Simulation summary

Formula, Case, Method, Remark, Result
amorphous ternary oxide containing indium and gallium in a mole ratio of 1 to 5, "Ga atom (bonded to 4 O at 1.82 to 1.89 Å), quenched, defect-free, sample ID 5", LAK on r2SCAN geometries, such values missed their lab check; a learned potential made the glass, C_Q (e²qQ/h) of ⁷¹Ga -18.0 MHz
"In-Ga-Zn oxide (amorphous, 1:3:2 metal atomic ratio)", "Ga atom (bonded to 4 O at 1.81 to 1.89 Å), quenched, defect-free, sample ID 6", LAK on r2SCAN geometries, such values missed their lab check; a learned potential made the glass, C_Q (e²qQ/h) of ⁷¹Ga 11.0 MHz
amorphous ternary oxide containing gallium and zinc in a mole ratio of 5 to 1, "Ga atom (bonded to 4 O at 1.81 to 1.88 Å) (the 4th highest in coupling of 4 such), quenched, defect-free, sample ID 6", r2SCAN with semicore states, such values missed their lab check; a learned potential made the glass, C_Q (e²qQ/h) of ⁷¹Ga -14.2 MHz
"In-Ga-Zn oxide (amorphous, 1:1:2 metal atomic ratio)", "Ga atom (bonded to 4 O; 3.65 Å from the defect) at an O vacancy with one H 3.1 Å away (charge -1; as H on metal; the missing O was bonded to 2 Ga and 1 Zn; the metals nearest to the vacant site are In at 1.8 Å, Zn at 2.1 Å, Ga at 2.7 Å, In at 3.0 Å and Ga at 3.1 Å)", LAK on r2SCAN geometries, "such values missed their lab check; a learned potential made the glass; it may ionize in a larger cell; metals trap two of the electrons, and in HSE06 such forms are almost never as stable as charge +1", C_Q (e²qQ/h) of ⁷¹Ga -32.4 MHz
amorphous ternary oxide containing gallium and zinc in a mole ratio of 2 to 1, "Ga atom (bonded to 4 O at 1.78 to 1.91 Å), quenched, defect-free, sample ID 7", r2SCAN with semicore states, such values missed their lab check; a learned potential made the glass, C_Q (e²qQ/h) of ⁷¹Ga 22.0 MHz
"In-Ga-Zn oxide (amorphous, 1:4:1 metal atomic ratio)", "Ga atom (with a share of the trapped electrons; neighbours O at 1.87, 1.89 and 2.09 Å; nearest metal Zn at 2.47 Å; 1.49 Å from the defect) at an O vacancy (charge 0; the missing O was bonded to 1 In, 2 Ga and 1 Zn; nearest metals Ga at 1.5 Å, Zn at 1.7 Å, Ga at 2.3 Å, In at 2.3 Å and Ga at 3.5 Å)", DFT-r2SCAN, "such values missed their lab check; a learned potential made the glass; the sign means little, as η is near 1", C_Q (e²qQ/h) of ⁷¹Ga 26.7 MHz; electric-field-gradient (EFG) asymmetry η 0.95
amorphous Ga-Zn oxide (Ga:Zn = 1:1), "Ga atom (bonded to 4 O; 3.80 Å from the defect) at an O vacancy holding two H (charge +2; as one H on metal and a hydroxyl; the missing O was bonded to 2 Ga and 1 Zn; nearest metals Ga at 1.8 Å, Zn at 2.2 Å, Ga at 2.9 Å, Zn at 3.1 Å and Ga at 3.2 Å)", HSE06 on r2SCAN geometries, such values missed their lab check; a learned potential made the glass, C_Q (e²qQ/h) of ⁷¹Ga -15.8 MHz
non-crystalline Ga2O3, "Ga atom (bonded to 5 O; 2.53 Å from the defect) at interstitial H (charge -1; as a hydroxyl; nearest metals Ga at 2.5 Å, Ga at 2.5 Å, Ga at 2.8 Å, Ga at 2.9 Å and Ga at 3.1 Å)", LAK on r2SCAN geometries, such values missed their lab check; a learned potential made the glass; metals trap two of the electrons, C_Q (e²qQ/h) of ⁷¹Ga -22.4 MHz
amorphous In-Ga oxide (In:Ga = 1:2), "Ga atom (bonded to 4 O; to 5 O without the defect; 3.40 Å from the defect) at interstitial H (charge -1; as a hydroxyl; nearest metals Ga at 2.4 Å, Ga at 2.6 Å, In at 2.7 Å, Ga at 2.9 Å and In at 2.9 Å)", LAK on r2SCAN geometries, "such values missed their lab check; a learned potential made the glass; metals trap two of the electrons, and in HSE06 such forms are almost never as stable as charge +1; includes a lasting rearrangement of the glass", C_Q (e²qQ/h) of ⁷¹Ga 20.0 MHz
amorphous In-Ga-Zn oxide (In:Ga:Zn = 3:2:1), "Ga atom (bonded to 4 O at 1.82 to 1.90 Å), defect-free, quenched sample 8", LAK on r2SCAN geometries, such values missed their lab check; a learned potential made the glass, C_Q (e²qQ/h) of ⁷¹Ga 21.3 MHz
amorphous In-Ga-Zn oxide (In:Ga:Zn = 2:1:3), "Ga atom (bonded to 4 O; 2.68 Å from the defect) at an O vacancy holding two H (charge +2; as one H on metal and a hydroxyl; the missing O was bonded to 1 Ga and 3 Zn; nearest metals Zn at 1.9 Å, Zn at 2.0 Å, Zn at 2.3 Å, Ga at 3.1 Å and Zn at 3.4 Å)", HSE06 on r2SCAN geometries, such values missed their lab check; a learned potential made the glass, C_Q (e²qQ/h) of ⁷¹Ga 12.0 MHz
amorphous ternary oxide containing gallium and zinc in a mole ratio of 1 to 2, "Ga atom (bonded to 4 O; to 5 O without the defect; 2.50 Å from the defect) at an O vacancy holding one H (charge +1; as H on metal; the missing O was bonded to 3 Ga; nearest metals Ga at 1.8 Å, Ga at 1.9 Å, Ga at 2.5 Å, Zn at 3.4 Å and Zn at 3.6 Å)", LAK on r2SCAN geometries, "such values missed their lab check; a learned potential made the glass; includes a lasting rearrangement of the glass; the sign means little, as η is near 1", C_Q (e²qQ/h) of ⁷¹Ga -20.0 MHz
amorphous InGaZnO4 of low density (5.53 g/cm³), "Ga atom (with a share of the trapped electrons; neighbours O at 1.87, 1.87 and 2.04 Å; nearest metal Zn at 2.40 Å; 1.45 Å from the defect) at an O vacancy with one H 2.7 Å away (charge -1; as H on metal; the missing O was bonded to 1 Ga and 2 Zn; the metals nearest to the vacant site are Ga at 1.4 Å, Zn at 1.8 Å, Ga at 2.9 Å, Zn at 3.4 Å and Ga at 3.7 Å)", LAK on r2SCAN geometries, "such values missed their lab check; a learned potential made the glass; metals trap two of the electrons, and in HSE06 such forms are almost never as stable as charge +1", C_Q (e²qQ/h) of ⁷¹Ga -30.8 MHz; electric-field-gradient (EFG) asymmetry η 0.78
amorphous In-Ga-Zn oxide (In:Ga:Zn = 1:2:1), "Ga atom (bonded to 4 O; 3.00 Å from the defect) at an O vacancy holding two H (charge 0; as two H on metals; the missing O was bonded to 2 Ga and 1 Zn; nearest metals Ga at 1.7 Å, Zn at 2.6 Å, Ga at 2.6 Å, Ga at 3.1 Å and Ga at 3.1 Å)", DFT-r2SCAN, such values missed their lab check; a learned potential made the glass; includes a lasting rearrangement of the glass, C_Q (e²qQ/h) of ⁷¹Ga 7.5 MHz; electric-field-gradient (EFG) asymmetry η 0.84
"In-Ga-Zn oxide (amorphous, 1:3:6 metal atomic ratio)", "Ga atom (bonded to 4 O; 3.98 Å from the defect) at an O vacancy holding one H (charge -1; as H on metal; the missing O was bonded to 2 Ga and 2 Zn; nearest metals Zn at 1.8 Å, Zn at 2.2 Å, Ga at 2.7 Å, Ga at 3.1 Å and Ga at 3.4 Å)", DFT-r2SCAN, "such values missed their lab check; a learned potential made the glass; it may ionize in a larger cell; metals trap two of the electrons, and in HSE06 such forms are almost never as stable as charge +1", C_Q (e²qQ/h) of ⁷¹Ga 17.0 MHz; electric-field-gradient (EFG) asymmetry η 0.35
amorphous ternary oxide containing indium and gallium in a mole ratio of 1 to 1, "Ga atom (bonded to 4 O at 1.81 to 1.86 Å), quenched, defect-free, sample ID 6", r2SCAN with semicore states, such values missed their lab check; a learned potential made the glass, C_Q (e²qQ/h) of ⁷¹Ga 16.6 MHz